First-principles data

Crystal  Space group  Case  Theory  Remark  Result
Nb2VWAl2  C2/m  -  HSE06  -  density of states within about 0.4 eV of the Fermi level 0.510 states/eV per atom; highest zone-centre vibration of the computed cell 527.0 cm⁻¹; energy of mixing from NbVAl and NbWAl in the Imma structure -16.99 meV/atom
VTaC2  P4mm  -  r²SCAN  -  density of states within about 0.4 eV of the Fermi level 0.451 states/eV per atom
ordered MgMnSi0.75Ge0.25  I4mm  -  HSE06  not the ground state  density of states within about 0.4 eV of the Fermi level 0.281 states/eV per atom; spin polarisation near the Fermi level -17.43 %; largest spin moment on one atom 4.161 μB
VMo2AlC2  P63/mmc  constrained to the TiMo2AlC2 lattice  r2SCAN-L  -  density of states within about 0.4 eV of the Fermi level 0.669 states/eV per atom
YCoSi  P4/nmm  -  r2SCAN+rVV10  -  density of states within about 0.4 eV of the Fermi level 0.608 states/eV per atom; spin polarisation near the Fermi level 7.82 %; largest spin moment on one atom 0.122 μB
MgY2InO  P4/mmm  -  HSE06  -  density of states within about 0.4 eV of the Fermi level 0.411 states/eV per atom; highest zone-centre vibration of the computed cell 375.6 cm⁻¹
Li2Cu3Ni3  Fmmm  -  PBEsol+SOC  -  density of states within about 0.4 eV of the Fermi level 0.907 states/eV per atom
Au2SbTe  Cm  -  PBEsol  -  density of states within about 0.4 eV of the Fermi level 0.438 states/eV per atom
Sr2CuAgAl4Si2  C2  -  r²SCAN  -  density of states within about 0.4 eV of the Fermi level 0.223 states/eV per atom; highest zone-centre vibration of the computed cell 373.5 cm⁻¹; energy of mixing from SrAgAl2Si and SrCuAl2Si in the Imm2 structure -1.300 meV/atom
IrPtO4  Cmmm  -  PBEsol+SOC  -  density of states within about 0.4 eV of the Fermi level 0.499 states/eV per atom
Au2SnBi2  P21/m  -  HISS  -  density of states within about 0.4 eV of the Fermi level 0.331 states/eV per atom
Sr8RuIr3  Pm-3m  uniaxial [111] strain of +2%  TM  -  density of states within about 0.4 eV of the Fermi level 0.765 states/eV per atom; energy relative to the unstrained cell 0.722 meV/atom; uniaxial stress, positive in tension 0.411 GPa
YLuH4  P4/mmm  1:1 superlattice  optB88-vdW  -  density of states within about 0.4 eV of the Fermi level 0.215 states/eV per atom
IrRhPt10  I4/mmm  -  mBEEF  -  density of states within about 0.4 eV of the Fermi level 1.431 states/eV per atom
ordered In2.5Ga0.5S4  I-4  under 4 GPa  HSE06  -  density of states within about 0.4 eV of the Fermi level 0.190 states/eV per atom
CaZr2Ir2  Fmmm  -  LDA  -  density of states within about 0.4 eV of the Fermi level 0.660 states/eV per atom
LaPt5  Cmmm  -  HISS  -  density of states within about 0.4 eV of the Fermi level 0.494 states/eV per atom
ordered Ba3Sr0.5Ca1.5Mg  Imm2  -  r²SCAN  -  density of states within about 0.4 eV of the Fermi level 1.175 states/eV per atom; shear modulus (Hill average) 7.48 GPa; Young's modulus (Hill average) 18.59 GPa; highest zone-centre vibration of the computed cell 131.2 cm⁻¹; energy of mixing from Ba2SrCa and Ba2MgCa in the F-43m structure 27.16 meV/atom; Poisson's ratio (Hill average) 0.242
Ba2Y2Zn3Ag5  P1  -  r2SCAN+SOC  -  density of states within about 0.4 eV of the Fermi level 0.648 states/eV per atom
ordered CdNSe1.5S1.5  P1  -  r²SCAN  -  density of states within about 0.4 eV of the Fermi level 0.179 states/eV per atom
NiAl2  Fm-3m  -  r2SCAN+rVV10  -  density of states within about 0.4 eV of the Fermi level 0.437 states/eV per atom
HfScAu8Zn2  P-1  under 4.5 GPa  vdW-DF-cx  -  density of states within about 0.4 eV of the Fermi level 0.338 states/eV per atom
Ti3Ta3C2N4  P3m1  constrained to the Ti3V3C2N4 lattice  HSE06  -  density of states within about 0.4 eV of the Fermi level 0.237 states/eV per atom
CaMo2O5  P21/m  -  LDA+U  -  density of states within about 0.4 eV of the Fermi level 0.409 states/eV per atom
Nb2WCN2  Pm  -  HSE06  -  density of states within about 0.4 eV of the Fermi level 0.105 states/eV per atom
Hf2V4CN5  P3m1  constrained to the Hf2Ti4CN5 lattice  MS1  -  density of states within about 0.4 eV of the Fermi level 0.641 states/eV per atom
Sr3CaPt6Cu2  R3m  -  r2SCAN+SOC  -  density of states within about 0.4 eV of the Fermi level 0.453 states/eV per atom
Ta8Ni3C  P422  -  r2SCAN+rVV10  -  density of states within about 0.4 eV of the Fermi level 0.711 states/eV per atom
Al3NPSb  Cm  -  optB88-vdW  -  density of states within about 0.4 eV of the Fermi level 0.136 states/eV per atom
Cd5Sn3Se8  R-3m  +1.5% equibiaxial strain in (0001)  PBEsol  -  density of states within about 0.4 eV of the Fermi level 0.151 states/eV per atom; energy relative to the unstrained cell 2.867 meV/atom; mean in-plane stress, positive in tension 1.299 GPa
Au4Cd2Sn3BiSb2  I-42m  -  r2SCAN+SOC  doubtful  density of states within about 0.4 eV of the Fermi level 0.355 states/eV per atom
Li2Ni4As3P  Amm2  -  r²SCAN  -  density of states within about 0.4 eV of the Fermi level 0.544 states/eV per atom; shear modulus (Hill average) 24.17 GPa; Young's modulus (Hill average) 66.90 GPa; highest zone-centre vibration of the computed cell 366.8 cm⁻¹; energy of mixing from LiNi2P2 and LiNi2As2 in the I4/mmm structure 6.437 meV/atom; Poisson's ratio (Hill average) 0.384